formula; symmetry; case; functional; result
CoPt3Si4; Pm; neutral Si interstitial, 32-atom cell; PBE; density of states within about 0.4 eV of the Fermi energy 0.286 states/eV per atom
Si2SnGe; Pmm2; V_Sn^{×} defect (site 1 of 2), 24-atom cell; PBEsol; "average outward relaxation of the first-neighbor shell around the defect -0.769 Å; greatest distance moved by any host atom 2.501 Å"